According to r²SCAN, LaNiO2 (P4/mmm) has a formation energy from the elements of -2.45 eV/atom.
At the BLYP level, K2Zn(CN)4 (Fd-3m) shows a formation energy from the elements of -0.26 eV/atom. As measured, K2Zn(CN)4 (Fd-3m) has a formation enthalpy of -100 kJ/mol (298 K).
At the LAK level, brunogeierite (iron(II) orthogermanate) shows a formation energy from the elements of -1.62 eV/atom.
At the B3LYP level, Ag8SiS6 (Pna21) (remark: it relaxed far from the starting structure) shows a formation energy from the elements of -0.32 eV/atom.
At the r2SCAN+D3 level, RbPb2Br5 (I4/mcm) shows a formation energy from the elements of -1.33 eV/atom.
At the optB86b-vdW level, L21 Pd2SnZr shows a formation energy from the elements of -0.75 eV/atom.
According to optB88-vdW, CsSbSe2 (P21/c, monoclinic) has a formation energy from the elements of -0.77 eV/atom.
At the r²SCAN level, AuSe (C2/m) shows a formation energy from the elements of -0.11 eV/atom. As measured, it has a formation enthalpy of -3.9 kJ/mol (β, 298 K).
At the PBEsol level, L12 AlZr3 shows a formation energy from the elements of -0.32 eV/atom.
According to rVV10, rock-salt indium(II) telluride has a formation energy from the elements of -0.29 eV/atom. When InTe (I4/mcm) is measured, the formation enthalpy is -17.2 kcal/mol (298 K).
According to optB88-vdW, orthorhombic europic fluoride has a formation energy from the elements of -3.88 eV/atom. Measurements on EuF3 (Pnma) find a formation enthalpy of -1619 kJ/mol, or -4.195 eV/atom.
At the r2SCAN+rVV10 level, indium monoarsenide (InAs) shows a formation energy from the elements of -0.36 eV/atom. Measurements on it find a formation enthalpy of -57.7 kJ/mol (ZnS type, 298 K).